DFT results

Task: estimate the PBEsol result for Hf3ZrCN3 (Pm-3m) (+1.6% biaxial strain in the (110) plane, other dimensions held) (remark: without LO-TO splitting).
Answer: highest-frequency Γ mode without LO–TO splitting 557 cm^-1

Task: estimate the PBEsol result for YZr4O9 (P1) (at 10 GPa) (remark: without LO-TO splitting).
Answer: highest-frequency Γ mode without LO–TO splitting 694 cm^-1

Q: What does r2SCAN give for Cu<sub>2</sub>CdSnSe<sub>3</sub>S (Cm, #8) (remark: without LO-TO splitting)?
A: The highest-frequency Γ mode without LO–TO splitting is 310 cm^-1.

Q: What does PBEsol give for B4P3Sb (P3m1) (-0.5% uniaxial strain along [1-100]) (remark: without LO-TO splitting)?
A: The highest-frequency Γ mode without LO–TO splitting is 791 cm^-1.

Task: estimate the r2SCAN result for HfNb<sub>2</sub>Si<sub>2</sub>C<sub>5</sub> (R3m, #160) (remark: without LO-TO splitting).
Answer: highest-frequency Γ mode without LO–TO splitting 826 cm^-1

Q: What does PBEsol give for RbKCaH<sub>4</sub> (I4mm, #107) (sheared by +3.6% between the [001] and [100] axes) (remark: without LO-TO splitting)?
A: The highest-frequency Γ mode without LO–TO splitting is 1217 cm^-1.

Task: estimate the HSE06 result for CaYSeS (R3m, #160) (sheared by +2.4% between the [0001] and [1-100] axes) (remark: without LO-TO splitting).
Answer: highest-frequency Γ mode without LO–TO splitting 288 cm^-1

Task: estimate the LDA result for ZnY<sub>3</sub>N (Pmmm, #47) (with the lattice vectors of MgY<sub>3</sub>N) (remark: without LO-TO splitting).
Answer: highest-frequency Γ mode without LO–TO splitting 400 cm^-1